First-principles data

Q: What does r²SCAN give for an O atom (bonded to 1 In and 2 Ga at 1.84 to 2.24 Å) in amorphous InGaZnO_x (In/Ga/Zn molar ratio 2/2/1) (defect-free, quenched sample 8) (remark: such values missed their lab check; a learned potential made the glass)?
A: The ¹⁷O quadrupole coupling C_Q (eQV_zz/h) is -4.73 MHz and the quadrupole asymmetry parameter η is 0.59.

Q: What does GGA-PBEsol give for vacancies created by randomly removing Si atoms in cobalt disilicide [Fm-3m] (12.1 per 100 lattice sites, or 18% of the Si sites) (remark: the lattice partly rebuilt itself on relaxing; a cell changed shape, which a film might not allow; not fully relaxed)?
A: The DOS at EF is 0.38 states/(eV atom).

Q: What does optB88-vdW//PBE0-D3(BJ) give for the gas-phase reaction Co(CO)4 → Co(CO)3 + CO (remark: the same calculation in ωB97M-V missed its lab check)?
A: The reaction enthalpy ΔrH at T = 298 K is 152.9 kJ mol⁻¹.

Task: estimate the HSE result for a S substitutional on O in monoclinic hafnium dioxide [P2_1/c] (on the O site with 3 Hf neighbours at a mean 2.08 Å, net spin 0 μB at charge +4 and 1 μB at charge +3, in a metastable form at charge +3) (remark: it has rearranged away from the named sites; the same atoms are lower as another defect; one charge is never the lowest (negative U); the host also self-traps holes; such energies were too low in their lab check).
Answer: vertical optical ionization energy, hole to the valence band, initial charge state +4 3.92 eV

Task: estimate the scalar-relativistic r²SCAN result for an isolated system of one neutral beryllium atom and one neutral xenon atom (lowest electronic state found, relative to the separate atoms) (remark: not checked against measurements).
Answer: pair potential V(r) at r = 0.125 Å 9843.6 eV, pair potential V(r) at r = 0.15 Å 7194.3 eV, pair potential V(r) at r = 0.2 Å 4239.6 eV, pair potential V(r) at r = 0.25 Å 2668.8 eV, pair potential V(r) at r = 0.3 Å 1767.7 eV and pair potential V(r) at r = 0.35 Å 1231.3 eV

Q: What does r²SCAN+rVV10 give for the antipolar Pbca phase of Hf0.5Zr0.5O2 with 6.25% of the cations replaced by Y, another 3.12% by Ti and 1.56% of the O atoms removed for charge compensation (stress-free, one quasi-random Zr15Hf14Y2TiO63 cell)?
A: The mean Y charge state from Bader partitioning, positive for electron loss is 2.25 e, the mean Hf charge state from Bader partitioning, positive for electron loss is 2.72 e, the mean Zr charge state from Bader partitioning, positive for electron loss is 2.69 e, the mean Ti charge state from Bader partitioning, positive for electron loss is 2.35 e and the mean O charge state from Bader partitioning, positive for electron loss is -1.35 e.

Task: estimate the HSE06 on r²SCAN geometries result for an O atom (bonded to 3 In and 1 Ga; 3.00 Å from the defect) at an O vacancy (charge 0; the missing O was bonded to 2 In and 2 Ga; nearest metals Ga at 1.5 Å, Ga at 1.7 Å, In at 2.3 Å, In at 2.4 Å and Ga at 3.4 Å) in amorphous InGaZnO_x (In/Ga/Zn molar ratio 4/1/1) (remark: such values missed their lab check; a learned potential made the glass; the structure isn't a minimum in HSE06).
Answer: ¹⁷O quadrupole coupling C_Q (eQV_zz/h) 2.28 MHz

Task: estimate the DFT-LDA result for P42/nmc tetragonal Hf0.75Zr0.25O2, Sr on 3.12% of cation sites, compensating O vacancies on 1.56% of O sites (stress-free, one quasi-random Hf23Zr8SrO63 cell) (remark: the same calculation in r2SCAN+rVV10 missed its lab check; the tetragonal cell is distorted, and is tetragonal only on average; linear only in small fields).
Answer: direction-averaged clamped-strain static permittivity 27.9, lowest eigenvalue of the clamped static dielectric tensor 25.3, intermediate principal component of the static permittivity tensor (clamped) 29.1 and greatest principal value of the static relative permittivity tensor at zero strain change 29.4

Task: estimate the r²SCAN+rVV10 result for a substrate-free ZrO2 film with a thickness of 8 cation layers, cut parallel to the (100) plane of the polar Pca21 crystal (polar axis c, with 2 × (O replaced by 2 F) on each face per 26 Å² cell) (remark: not checked against measurements).
Answer: surface stress component parallel to the 5.06 Å lattice vector (positive = tensile) 0.34 N/m, diagonal component of the surface stress tensor perpendicular to the 5.06 Å lattice vector (tension taken as positive) -0.52 N/m and shear surface stress along the 5.06 Å cell edge (absolute value) 0.77 N/m

Task: estimate the r²SCAN with half a core hole result for the mean spectrum of 8 random O atoms in amorphous InGaZnO_x (In/Ga/Zn molar ratio 10/1/1) (defect-free, quenched sample 3, 1 eV broadening, energy scale calibrated to ZnO's measured peak) (remark: not checked against measurements; a learned potential made the glass).
Answer: absolute height of the 1st of 3 peaks in the oxygen K-edge absorption spectrum 0.81 Mb, O K-edge XAS peak cross-section (peak 2 of 3) 0.95 Mb and O K-edge NEXAFS cross section at the 3rd of 3 maxima 0.85 Mb

Q: What does r²SCAN give for Zn_i diffusion in moly disilicide [I4/mmm]?
A: The Bader charge on Zn in the most stable configuration is -1.28 e, the μ(Zn) in the lowest-energy state is 0.0 μB, the defect relaxation volume in the ground state is 18.9 Å^3, the nearest zinc-silicon separation in the lowest-energy state is 2.15 Å and the nearest zinc-molybdenum separation in the lowest-energy state is 2.57 Å.

Task: estimate the binary-encounter-Bethe (BEB) theory on Hartree-Fock orbitals with an ωB97M-V threshold result for gaseous HfCp2H2 (name: bis(cyclopentadienyl)dihydridohafnium) (remark: not checked against measurements; Hartree-Fock's electronic state may differ from DFT's).
Answer: Maxwellian electron-impact ionization rate coefficient at Te = 2 eV 1.1e-15 m³/s, Maxwellian electron-impact ionization rate coefficient at Te = 3 eV 7.4e-15 m³/s, Maxwellian electron-impact ionization rate coefficient at Te = 5 eV 4.2e-14 m³/s and Maxwellian electron-impact ionization rate coefficient at Te = 10 eV 2e-13 m³/s

Q: What does HSE06 on r²SCAN geometries give for a Zn atom (neighbours O at 1.90, 1.91 and 2.01 Å; nearest metal Ga at 2.84 Å; 1.97 Å from the defect) at an O vacancy (charge +1; the missing O was bonded to 1 Ga and 2 Zn; nearest metals Ga at 1.8 Å, Zn at 2.0 Å, Zn at 2.4 Å, Zn at 3.5 Å and Zn at 3.7 Å) in amorphous InGaZnO_x (In/Ga/Zn molar ratio 1/1/2) (remark: a learned potential made the glass; this form is never the stable one in HSE06)?
A: The integrated s spin density within the atom's PAW sphere is 0.019 electrons, the p-orbital spin population in the atom's PAW sphere is 0.032 electrons and the d-projected spin population within the atomic PAW sphere is 0.016 electrons.

Q: What does DFT-LDA give for perovskite (SrTiO3)_4 containing 1 Ti-site Mg and 2 Sr-site La (lowest arrangement found, stress-free, space group P1, pseudocubic axes a ≤ b ≤ c) (remark: the same calculation in r2SCAN+rVV10 missed its lab check; the cell is polar, so this may be a frozen ferroelectric's response; omits the quantum motion that keeps real SrTiO3 non-polar)?
A: The soft TO mode frequency for E ∥ a is 150 1/cm, the soft-mode wavenumber along b is 139 1/cm, the soft-mode wavenumber along c is 112 1/cm, the a-axis soft-mode contribution normalized to the a-axis ionic dielectric constant is 0.36, the fractional soft-mode contribution to ε_ion along b is 0.21 and the soft-mode fraction of the ionic dielectric constant along c is 0.32.

Q: What does DFT-LDA give for Ca and Si co-doped wurtzite GaN (8.33% and 8.33% of cation sites, respectively) ((0001) film at +2% biaxial strain, one quasi-random Ga40Ca4Si4N48 cell, single domain) (remark: not checked against measurements)?
A: The stiffness matrix element C11 is 290 GPa, the stiffness matrix element C12 is 105 GPa, the stiffness matrix element C13 is 100 GPa, the stiffness matrix element C33 is 309 GPa and the stiffness matrix element C44 is 88 GPa.

Q: What does r²SCAN give for an O atom (bonded to 1 In and 2 Ga; 3.28 Å from the defect) at interstitial H (charge -1; as H on metal; nearest metals Ga at 1.6 Å, Ga at 2.5 Å, In at 2.7 Å, Ga at 2.9 Å and Ga at 3.4 Å) in amorphous In-Ga-Zn oxide (In:Ga:Zn = 1:4:1) (remark: such values missed their lab check; a learned potential made the glass; usually not the lowest form at this charge)?
A: The ¹⁷O quadrupole coupling C_Q (eQV_zz/h) is 5.15 MHz and the quadrupole asymmetry parameter η is 0.44.

Task: estimate the transition-state theory on r²SCAN+rVV10 result for the reaction Si(nBu)(OH)3 → Si(nBu)(OH)2* + OH* (Si(nBu)(OH)3 = butyltrihydroxysilane) on pristine TiN(100) (1.16 nm² cell, gas at 10 Pa) (remark: this method missed its lab check on sticking probabilities; with estimated vibrations).
Answer: log10 of the forward prefactor in s⁻¹ at 250 °C, with the adsorbed state as the initial state 13.3 and common logarithm of the forward reaction rate coefficient (per second, from the adsorbed state) at 250 °C 6.5

Q: What does HSE06 ΔSCF give for an O atom (bonded to 1 Ga at 1.97 Å, 1 Zn at 2.09 Å and 2 In at 2.11 to 2.45 Å; 1.2 Å from the defect's centre; 6.8 Å into the amorphous InGaZnO4 from the interface) at an O vacancy (charge +2; 6.4 Å into the amorphous InGaZnO4 from the interface) in a stack of a-Al2O3/a-InGaZnO4 stack (remark: atoms' shifts narrowly missed their lab check; one small model of the interface; includes a wider rearrangement of the stack; atoms move off their sites; the defect has rebonded away from its first site)?
A: The XPS binding-energy shift of O 1s from the same atom's defect-free value is 1.22 eV.

Q: What does r²SCAN-D4//PBE0-D3(BJ) give for the gas-phase reaction ZnH(OH) → Zn + H2O (remark: not checked against measurements; the program warned about an electronic state)?
A: The one-step enthalpy of the transition state relative to the reactants at 298 K is 262.3 kJ mol⁻¹.

Q: What does ωB97X-D3(BJ) give for gaseous CHF3⁻ (doublet, in loosely held pieces, anion of: trifluoromethane) (remark: the ion is at best metastable)?
A: The C–H distance is 1.200 Å and the minimum interatomic separation between C and F is 1.369 Å.

Q: What does HSE06 on r²SCAN geometries give for an O atom (bonded to 1 Ga and 2 Zn at 1.81 to 1.89 Å) in non-crystalline InGaZnO4 formed by cooling at 3 kelvin per picosecond (defect-free, quenched sample 4) (remark: such values missed their lab check; a learned potential made the glass)?
A: The ¹⁷O quadrupole coupling C_Q (eQV_zz/h) is 4.73 MHz.

Q: What does HSE give for a Si atom (bonded to 3 O at 1.61 to 1.64 Å and 1 C at 1.87 Å; 3.8 Å from the defect's centre; 1.2 Å into the amorphous SiO2 from the interface at the C face (000-1) of 4H-SiC) at interstitial H (charge +1; at the interface at the C face (000-1) of 4H-SiC) in a stack of SiO2 on polar 4H-SiC surfaces (remark: one small model of the interface)?
A: The q_IAO(Si) in the ground state is 1.68 e.

Task: estimate the RPBE result for 6-atom Pt nucleus on a Ta(110) substrate (lowest form found, unreacted with the surface) (remark: the same calculation in r2SCAN+rVV10 missed its lab check).
Answer: energy released per atom when isolated adatoms aggregate into the cluster (positive if exothermic) -0.08 eV, detachment energy of one atom to an isolated adatom -0.06 eV, energy per atom above the bulk-metal reference -1.61 eV, average energy per atom needed to remove all atoms of the cluster from the surface to vacuum as free atoms 6.44 eV, ΔE of fission into supported clusters of size 4 and 2 0.05 eV and ΔE of fission into supported clusters of size 3 and 3 0.11 eV

Task: estimate the r²SCAN+rVV10 result for AlCl3 on Cl-terminated Si(111), all top-layer Si dangling bonds capped by Cl (coverage 0.87 per nm², intact) (remark: not checked against measurements).
Answer: E_ads (vs. ½ Al2Cl6) 0.36 eV

Q: What does rev-vdW-DF2 give for the reaction Ti(N(CH3)2)2* → Ti(N(CH3)2)* + N(CH3)2* on Si-terminated TiSi(210) (axes b < c < a) (remark: this method puts whole depositions too far uphill)?
A: The ΔE of reaction with adsorbates at infinite separation is 1.02 eV.

Task: estimate the r²SCAN+rVV10 result for perovskite (CaTiO3)_8 containing 3 Ca-site Y and 3 Ti-site Al (one quasi-random cell, stress-free, space group P1) (remark: not checked against measurements).
Answer: effective coordination number (ECN) of yttrium 7.6, maximum Y displacement from the ideal position 0.36 Å, mean distance between titanium and its coordinating neighbours 1.946 Å, shortest nearest-neighbour bond length at Ti sites 1.895 Å, effective coordination number (ECN) of titanium 5.9 and maximum Ti displacement from the ideal position 0.06 Å

Q: What does transition-state theory on r²SCAN+rVV10 give for the reaction butanal → butanal* (bound by its C and its O) on amorphous WO3 with 4.1 × 10¹⁴ OH/cm² (model of W native oxide) (1.46 nm² cell, gas at 10 Pa) (remark: this method missed its lab check on sticking probabilities; a higher saddle may lie on the way; an unconfirmed saddle; from a constrained structure, not a true saddle; one patch of a glass that a learned potential made; with estimated vibrations)?
A: The log10 of the forward prefactor in s⁻¹ at 250 °C, with the adsorbed state as the initial state is 11.4 and the common logarithm of the forward reaction rate coefficient (per second, from the adsorbed state) at 250 °C is 2.3.

Q: What does r²SCAN on rescaled PBEsol geometries give for cleavage along a (0001) plane doped with Se at Co sites in cobalt metal [P6_3/mmc] (4.78 Se per nm² or 1 per 4 primitive cells of the plane, neutral cell, cut between atomic planes 1.98 Å apart) (remark: not checked against measurements)?
A: The change in the work of rigid separation from the pure host value, per selenium atom is -2.09 eV, the peak tensile stress in unrelaxed cleavage, approximated by the stress at PBEsol's peak-stress opening is 21.4 GPa and the relative shift of the maximum traction from the pure-crystal value, estimated at the opening of maximum traction in PBEsol is -38.4 %.

Task: estimate the PBE0-D3(BJ)/SMD//B3LYP-D4 result for the aqueous silicon nitride etch step in which water breaks the Si-N bond of the model cluster SiF3-NHSiH3 with the help of F⁻ (3 further explicit waters, etchant at 1 mol/L, associative path) (remark: this method missed its lab check).
Answer: Gibbs free energy of the product complex relative to the separated reactants at 25 °C -34.7 kJ mol⁻¹

Task: estimate the ωB97X-D3(BJ) result for gaseous GaMe(hfac)⁺ (singlet, cation of: (hexafluoroacetylacetonato)(methyl)gallium).
Answer: Ga–C distance (center to ligand) 1.910 Å, Ga–O distance (center to ligand) 1.849 Å, angle C-Ga-O 132 deg and angle O-Ga-O 96 deg

Q: What does scalar-relativistic Hartree-Fock give for an isolated pair of neutral P and Se atoms (lowest electronic state found, relative to the separate atoms) (remark: not checked against measurements)?
A: The pair potential V(r) at r = 0.5 Å is 1039.4 eV, the pair potential V(r) at r = 0.6 Å is 581.7 eV, the pair potential V(r) at r = 0.7 Å is 338.9 eV, the pair potential V(r) at r = 0.8 Å is 211.2 eV, the pair potential V(r) at r = 0.9 Å is 138.4 eV and the pair potential V(r) at r = 1 Å is 92.91 eV.

Q: What does LAK on r²SCAN geometries give for an O atom (neighbours Ga at 1.87 Å (which has 4 O), In at 2.10 Å (6 O), In at 2.11 Å (6 O); H at 2.11 Å; 2.11 Å from the defect) at interstitial H (charge 0; as H on metal; nearest metals Ga at 1.9 Å, Ga at 2.5 Å, In at 2.7 Å, Ga at 2.7 Å and In at 2.7 Å) in amorphous In-Ga oxide (In:Ga = 1:1) (remark: a learned potential made the glass; this form is never the stable one in HSE06)?
A: The A_iso(¹⁷O) is -46.0 MHz, the oxygen-17 principal hyperfine parameter A of smallest magnitude is -16.0 MHz, the intermediate-magnitude principal value of the ¹⁷O hyperfine tensor is -17.0 MHz and the largest-magnitude principal value of the ¹⁷O hyperfine tensor is -106 MHz.